ThTe2I2 (C2/m)
functional: DFT-HSE06
computed band gap: 1.43 eV

Mo₂Au₂CoTe₅ (P2₁/m, monoclinic)
functional: r2SCAN+rVV10
remark: the magnetic order is undecided
largest atomic moment: 1.83 μB
magnetisation: 0.04 T
size of the spin polarisation at Fermi level: 1 %
lead of parallel spins over the best other order: 4 meV per magnetic atom

MgO (P4/mmm, tetragonal), no spin
functional: r2SCAN+rVV10
density: 2.16 g/cm³
cohesive energy: 4.82 eV/atom
measured: MgO (Fm-3m): density = 3.58 g/cm³ (Irtran 5), cohesive energy = 238.9 kcal/mol (enthalpy of atomisation at 298 K)

AlCd₂AgTe₄ (I4̄2m, tetragonal)
functional: DFT-HSE06
computed least direct gap: 1.83 eV
computed band gap with spin-orbit coupling: 1.58 eV